Simulation summary

Ga in place of one N atom 0.8 Å below the N-terminated ε-TaN(10-11) surface, Ga relaxes off the site; rev-vdW-DF2; height h of Ga above the top atoms of the bare surface 0.61 Å; Δr(Ga) relative to the lattice site 1.55 Å; Ga–N NN distance 2.16 Å; Ga–Ta NN distance 2.65 Å; net Bader charge of Ga -0.16 e; maximum atomic displacement d<sub>max</sub> in the host 0.16 Å